First-principles data

When the (100) facet of La1 Rh1 Si3 (space group I4mm) (8.5 Å film) is calculated with r²SCAN (remark: doubtful: the k-mesh, or the interpolation on it, may be too coarse), the density of states within about 0.2 eV of the Fermi energy is 0.417 states/eV per atom.